Computed values

compound & system & functional & remark & result \\
\hline
amorphous In-Ga-Zn oxide (In:Ga:Zn = 2:1:2) & In atom (bonded to 5 O at 2.12 to 2.17 Å), defect-free, quenched sample 1 & r2SCAN with semicore states & such values missed their lab check, which had only other elements; a learned potential made the glass & quadrupole coupling C_Q of ¹¹⁵In 203 MHz \\
amorphous In-Ga mixed oxide with a molar In-to-Ga ratio of 3:1 & In atom (bonded to 6 O; 3.91 Å from the defect) at an O vacancy holding two H (charge +2; as one H on metal and a hydroxyl; the missing O was bonded to 1 In and 2 Ga; nearest metals Ga at 1.7 Å, Ga at 2.2 Å, In at 2.4 Å, In at 3.2 Å and Ga at 3.4 Å) & LAK on r2SCAN geometries & such values missed their lab check, which had only other elements; a learned potential made the glass; includes a lasting rearrangement of the glass & quadrupole coupling C_Q of ¹¹⁵In -175 MHz \\
amorphous In-Ga-Zn oxide (In:Ga:Zn = 4:2:3) & In atom (neighbours O at 2.18, 2.18, 2.19, 2.19 and 2.20 Å; H at 1.89 Å; nearest metal Ga at 2.97 Å; 1.89 Å from the defect) at an O vacancy holding two H (charge 0; as two H on metals; the missing O was bonded to 3 In; nearest metals In at 1.9 Å, In at 2.2 Å, In at 2.3 Å, Zn at 2.9 Å and Zn at 3.2 Å) & HSE06 on r2SCAN geometries & such values missed their lab check, which had only other elements; a learned potential made the glass; the sign means little, as η is near 1 & quadrupole coupling C_Q of ¹¹⁵In 77 MHz; field-gradient asymmetry η 0.95 \\
a-InGaZnO$_{4}$ model prepared by cooling at 3 K/ps & In atom (bonded to 5 O; 2.67 Å from the defect) at interstitial H (charge -1; as a hydroxyl; nearest metals Ga at 2.3 Å, Ga at 2.5 Å, In at 2.7 Å, In at 2.9 Å and Ga at 2.9 Å) & LAK on r2SCAN geometries & such values missed their lab check, which had only other elements; a learned potential made the glass; it may ionize in a larger cell; metals trap two of the electrons, and in HSE06 such forms are almost never as stable as charge +1; includes a lasting rearrangement of the glass & quadrupole coupling C_Q of ¹¹⁵In 141 MHz \\
amorphous In-Ga-Zn-O (In:Ga:Zn = 2:1:1) & In atom (bonded to 5 O; 3.30 Å from the defect) at an O vacancy holding one H (charge +1; as H on metal; the missing O was bonded to 1 In and 2 Ga; nearest metals Ga at 1.8 Å, In at 2.0 Å, Ga at 2.7 Å, Zn at 3.2 Å and In at 3.3 Å) & r2SCAN & such values missed their lab check, which had only other elements; a learned potential made the glass & quadrupole coupling C_Q of ¹¹⁵In 228 MHz; field-gradient asymmetry η 0.54 \\
amorphous In-Ga mixed oxide with a molar In-to-Ga ratio of 2:1 & In atom (bonded to 5 O; 2.92 Å from the defect) at interstitial H (charge -1; as a hydroxyl; nearest metals Ga at 2.4 Å, In at 2.6 Å, In at 2.6 Å, Ga at 2.8 Å and In at 2.9 Å) & LAK on r2SCAN geometries & such values missed their lab check, which had only other elements; a learned potential made the glass; metals trap two of the electrons, and in HSE06 such forms are almost never as stable as charge +1 & quadrupole coupling C_Q of ¹¹⁵In 146 MHz \\
non-crystalline In$_{2}$O$_{3}$ & In atom (bonded to 5 O; 3.40 Å from the defect) at an O vacancy (charge 0; the missing O was bonded to 3 In; nearest metals In at 1.8 Å, In at 1.8 Å, In at 2.5 Å, In at 3.4 Å and In at 3.7 Å) & r2SCAN & such values missed their lab check, which had only other elements; a learned potential made the glass & quadrupole coupling C_Q of ¹¹⁵In -260 MHz; field-gradient asymmetry η 0.33 \\
amorphous In-Ga-Zn-O (In:Ga:Zn = 2:2:1) & In atom (bonded to 5 O at 2.07 to 2.36 Å), undefected host, quenched structure no. 2 & HSE06 on r2SCAN geometries & such values missed their lab check, which had only other elements; a learned potential made the glass & quadrupole coupling C_Q of ¹¹⁵In 344 MHz \\
amorphous In-Zn oxide (In:Zn = 2:1) & In atom (bonded to 5 O at 2.11 to 2.19 Å), defect-free, quenched sample 2 & r2SCAN & such values missed their lab check, which had only other elements; a learned potential made the glass; the sign means little, as η is near 1 & quadrupole coupling C_Q of ¹¹⁵In 51 MHz; field-gradient asymmetry η 0.95 \\
amorphous In-Zn mixed oxide with a molar In-to-Zn ratio of 1:3 & In atom (bonded to 4 O; to 5 O without the defect; 2.65 Å from the defect) at an O vacancy holding one H (charge +1; as H on metal; the missing O was bonded to 1 In and 3 Zn; nearest metals Zn at 1.9 Å, Zn at 1.9 Å, Zn at 2.5 Å, In at 2.7 Å and In at 3.3 Å) & r2SCAN & such values missed their lab check, which had only other elements; a learned potential made the glass; the structure isn't a minimum in HSE06 & quadrupole coupling C_Q of ¹¹⁵In -241 MHz; field-gradient asymmetry η 0.78 \\
amorphous In-Ga-Zn-O (In:Ga:Zn = 3:1:1) & In atom (with a share of the trapped electrons; neighbours O at 2.15, 2.21, 2.27 and 2.28 Å; nearest metal In at 2.80 Å; 1.74 Å from the defect) at an O vacancy (charge 0; the missing O was bonded to 3 In; nearest metals In at 1.7 Å, In at 2.0 Å, In at 2.6 Å, Zn at 3.3 Å and In at 3.6 Å) & HSE06 on r2SCAN geometries & such values missed their lab check, which had only other elements; a learned potential made the glass & quadrupole coupling C_Q of ¹¹⁵In -196 MHz; field-gradient asymmetry η 0.45 \\
amorphous In-Ga-Zn-O (In:Ga:Zn = 10:1:1) & In atom (bonded to 5 O and 1 H; to 5 O without the defect; 1.90 Å from the defect) at interstitial H (charge -1; as H on metal; nearest metals In at 1.8 Å, In at 1.9 Å, Ga at 3.1 Å, Ga at 3.3 Å and In at 3.3 Å) & HSE06 on r2SCAN geometries & such values missed their lab check, which had only other elements; a learned potential made the glass; usually not the lowest form at this charge; includes a lasting rearrangement of the glass & quadrupole coupling C_Q of ¹¹⁵In 153 MHz \\